{"compound": "YIrAl5", "space_group": "No. 123", "method": "DFT (r2SCAN)", "elastic constant (C11) [GPa]": 228, "elastic constant (C12) [GPa]": 36.5, "elastic constant (C13) [GPa]": 54.9, "elastic constant (C33) [GPa]": 213, "elastic constant (C44) [GPa]": 77.6, "elastic constant (C66) [GPa]": 55.8}
{"compound": "CsTl2U3S8", "space_group": "No. 8", "method": "r²SCAN+rVV10", "electron density of states mass [m_e]": 5.1, "effective density of conduction states at 300 K [per cm³]": 2.9e+20, "distance to the next conduction band of its spin [eV]": 0.00, "distance to the conduction bottom of the other spin [eV]": 1.00, "hole mass [m_e]": 8.2, "hole density of states mass [m_e]": 7.4}
{"compound": "BaNiRu2O8", "space_group": "No. 12", "method": "DFT (r2SCAN)", "mean spins with what they induce (Ni) [μB]": 1.57, "mean spins with what they induce (Ru) [μB]": 1.77}
{"compound": "Sr2IrTaO6", "space_group": "No. 225", "method": "DFT (r2SCAN)", "shear modulus [GPa]": 85.0, "Young's modulus [GPa]": 223, "Poisson ratio": 0.31, "density [g/cm³]": 8.42, "hydrostatic bulk modulus [GPa]": 197, "universal anisotropy index": 1.3}
{"compound": "YbNi4B", "space_group": "No. 191", "method": "DFT (r2SCAN)", "electrons per atom (filled shells, Yb 5d)": 2.3, "band centre from the Fermi level (filled shells, Yb 5d) [eV]": -3.31, "electrons per atom (filled shells, Yb 4f)": 13.5, "band centre from the Fermi level (filled shells, Yb 4f) [eV]": -0.88, "electrons per atom (filled shells, Ni 3d)": 8.8, "band centre from the Fermi level (filled shells, Ni 3d) [eV]": -1.99}
{"compound": "Rb2LiAlSb2", "space_group": "No. 72", "method": "r²SCAN+rVV10", "mean Bader charge (Rb) [e]": 0.72, "mean Bader charge (Li) [e]": 0.87, "mean Bader charge (Al) [e]": 1.63, "mean Bader charge (Sb) [e]": -1.98}
{"compound": "La2CoNi2", "space_group": "No. 71", "method": "DFT (r2SCAN)", "shear modulus [GPa]": 13.3, "Young's modulus [GPa]": 37.6, "Poisson ratio": 0.41, "density [g/cm³]": 7.64, "hydrostatic bulk modulus [GPa]": 67.6, "universal anisotropy index": 6.9}
{"compound": "KTbSnCl6", "space_group": "P-31c", "method": "hybrid DFT (HSE06)", "remark": "4f levels left out", "calculated least direct gap [eV]": 4.98, "calculated band gap with spin-orbit coupling [eV]": 4.75, "calculated least direct gap with spin-orbit coupling [eV]": 4.81}
{"compound": "Mg2ScMoO6", "space_group": "No. 1", "method": "r²SCAN+U", "distance to the next valence band of its spin [eV]": 1.65}
{"compound": "Sr2Ge2Bi", "space_group": "Cmmm", "method": "r²SCAN+rVV10", "electrons per atom (filled shells, Bi 6p)": 4.0, "band centre from the Fermi level (filled shells, Bi 6p) [eV]": -2.16}
{"compound": "Cs2H2F", "space_group": "No. 12", "method": "hybrid DFT (HSE06)", "calculated band gap [eV]": 3.29}
{"compound": "Y2CoCuGe4", "space_group": "No. 38", "method": "DFT (r2SCAN)", "mean interband ε2 from 800 to 2500 nm": 34}
{"compound": "Ba2MnTe2F2", "space_group": "No. 115", "method": "r²SCAN+rVV10", "mean Bader basin volume (Ba) [Å³]": 25.4, "mean Bader basin volume (Mn) [Å³]": 16.6, "mean Bader basin volume (Te) [Å³]": 45.7, "mean Bader basin volume (F) [Å³]": 15.0}
{"compound": "CsTcHCl6", "space_group": "Cm", "method": "r²SCAN+rVV10", "formation energy [eV/atom]": -1.28}
{"compound": "LuThPd2", "space_group": "No. 38", "method": "DFT (r2SCAN)", "interband ε2 (3 eV)": 9.9, "interband ε2 (5 eV)": 9.5}
{"compound": "BaLaSi4N7", "space_group": "No. 186", "method": "DFT (r2SCAN)", "bulk over shear modulus": 1.97, "longitudinal sound speed [km/s]": 7.57, "transverse sound speed [km/s]": 4.16, "mean sound speed [km/s]": 4.64, "Debye temperature [K]": 590, "minimum lattice thermal conductivity [W/(m K)]": 1.6}
{"compound": "Sr3Mg4Au4", "space_group": "No. 71", "method": "DFT (r2SCAN)", "absorption of a small sphere in water (400 to 700 nm) [μm²/μm³]": 28, "absorption of a small sphere in water (700 to 1350 nm) [μm²/μm³]": 3.9}
{"compound": "La2Mn2O7", "space_group": "No. 227", "method": "r²SCAN+U", "quadrupole coupling size (Mn) [MHz]": 13.8, "highest NQR line (Mn) [MHz]": 4.14}
{"compound": "Fe2Sb3Te", "space_group": "No. 6", "method": "DFT (r2SCAN)", "shear modulus [GPa]": 57.4, "Young's modulus [GPa]": 134, "Poisson ratio": 0.17, "density [g/cm³]": 7.94, "hydrostatic bulk modulus [GPa]": 59.9, "universal anisotropy index": 2.5}
{"compound": "Ca2Au3Zn", "space_group": "No. 8", "method": "DFT (r2SCAN)", "shear modulus [GPa]": 22.0, "Young's modulus [GPa]": 59.8, "Poisson ratio": 0.36, "density [g/cm³]": 9.39, "hydrostatic bulk modulus [GPa]": 68.7, "universal anisotropy index": 0.44}
{"compound": "C8H24Cl4N2Pd", "space_group": "No. 136", "method": "r²SCAN+rVV10", "mean Bader charge (N) [e]": -1.06, "mean Bader charge (H) [e]": 0.08, "mean Bader charge (Pd) [e]": 0.63, "mean Bader charge (C) [e]": 0.23, "mean Bader charge (Cl) [e]": -0.58}
{"compound": "La6Ti3S14", "space_group": "No. 143", "method": "DFT (r2SCAN)", "elastic constant (C15) [GPa]": 1.1}
{"compound": "Fr4HgSb2", "space_group": "No. 166", "method": "r²SCAN+rVV10 shifted to the HSE06 gap", "calculated onset above band gap [eV]": 0.85, "onset of direct absorption at 10 per μm [eV]": 2.20, "efficiency of an ideal solar cell 0.5 μm thick by direct absorption [%]": 12.9}
{"compound": "Sc5RuGa2", "space_group": "No. 55", "method": "DFT (r2SCAN)", "nearest neighbours (Sc–Ru) [Å]": 2.61, "nearest neighbours (Sc–Ga) [Å]": 2.83}
{"compound": "ordered Cs0.5Rb0.5InCl4", "space_group": "No. 82", "method": "DFT (r2SCAN)", "r2SCAN gap without the coupling [eV]": 4.35}
{"compound": "CaAg10Al2", "space_group": "Fmmm", "method": "DFT (r2SCAN)", "colour CIELAB (L*)": 91, "colour CIELAB (a*)": -1, "colour CIELAB (b*)": 4, "colour CIELAB (C*)": 4}
{"compound": "NbCrGaC", "space_group": "No. 164", "method": "DFT (r2SCAN)", "interband ε2 (3 eV)": 18, "interband ε2 (5 eV)": 14}
{"compound": "Li4PdCrO6", "space_group": "No. 5", "method": "DFT (r2SCAN)", "net magnetic moment [μB/atom]": 0.17}
{"compound": "Rb4Mg3H10", "space_group": "No. 64", "method": "DFT (r2SCAN)", "bulk over shear modulus": 1.38, "longitudinal sound speed [km/s]": 4.20, "transverse sound speed [km/s]": 2.55, "mean sound speed [km/s]": 2.82, "Debye temperature [K]": 329, "minimum lattice thermal conductivity [W/(m K)]": 0.79}
{"compound": "La3NiPt", "space_group": "P21/m", "method": "DFT (r2SCAN)", "field gradient Vzz (Ni) [×10²¹ V/m²]": 5.72, "field gradient's asymmetry (Ni)": 0.25, "quadrupole coupling size (Ni) [MHz]": 22.4, "highest NQR line (Ni) [MHz]": 11.3}
{"compound": "CoNi3", "space_group": "No. 166", "method": "DFT (r2SCAN)", "log moment slope with log volume": 0.67, "hydrostatic bulk modulus [GPa]": 220}
{"compound": "Sr-hardystonite (Sr2ZnSi2O7)", "method": "DFT (r2SCAN)", "quadrupole coupling size (Zn) [MHz]": 11.4, "highest NQR line (Zn) [MHz]": 3.41, "field gradient Vzz (Si) [×10²¹ V/m²]": 3.56, "field gradient's asymmetry (Si)": 0.81}